When an O atom (of a hydroxyl; neighbours Ga at 1.91 Å (which has 5 O), In at 2.37 Å (6 O); H at 0.974 Å; 0.97 Å from the defect) at interstitial H (charge +1; as a hydroxyl; nearest metals Ga at 2.3 Å, Ga at 2.6 Å, In at 2.6 Å, In at 3.0 Å and Ga at 3.0 Å) in a-InGaZnO (In:Ga:Zn = 2:3:1) (convolved with a 1 eV broadening function, energies calibrated on the observed peak of ZnO) is calculated with r²SCAN with a full core hole (remark: not checked against measurements; a learned potential made the glass), the O K-edge XAS peak cross-section (1st of 3 peaks) is 1.25 Mb, the O K-edge absorption cross section at the 2nd of 3 peaks is 0.99 Mb and the absolute height of the 3rd of 3 oxygen K-edge absorption peaks is 0.77 Mb. When an O atom (neighbours Ga at 1.83 Å (which has 4 O), Zn at 1.98 Å (4 O), In at 2.09 Å (5 O)) in a-InGaZnO₄ at a low density of 4.75 g/cm³ (no defects, quench #7, broadening = 1 eV, energy calibrated to expt. ZnO peak) is calculated with r²SCAN with a full core hole (remark: not checked against measurements; a learned potential made the glass), the O K-edge XAS peak cross-section (1st of 3 peaks) is 1.06 Mb, the O K-edge absorption cross section at the 2nd of 3 peaks is 0.67 Mb and the absolute height of the 3rd of 3 oxygen K-edge absorption peaks is 0.43 Mb. When an O atom (neighbours Zn at 1.97 Å (which has 4 O), Zn at 2.05 Å (4 O), Zn at 2.07 Å (5 O), In at 2.10 Å (6 O)) in amorphous ternary oxide containing indium and zinc in a mole ratio of 1 to 2 (no defects, quench #5, broadening = 1 eV, energy calibrated to expt. ZnO peak) is calculated with r²SCAN with a full core hole (remark: not checked against measurements; a learned potential made the glass), the O K-edge XAS peak cross-section (1st of 3 peaks) is 1.08 Mb, the O K-edge absorption cross section at the 2nd of 3 peaks is 0.78 Mb and the absolute height of the 3rd of 3 oxygen K-edge absorption peaks is 0.38 Mb. When the mean spectrum of 8 random O atoms in amorphous ternary oxide containing gallium and zinc in a mole ratio of 1 to 2 (no defects, quench #7, broadening = 1 eV, energy calibrated to expt. ZnO peak) is calculated with r²SCAN with half a core hole (remark: not checked against measurements; a learned potential made the glass), the O K-edge XANES peak cross-section (only peak) is 1.12 Mb.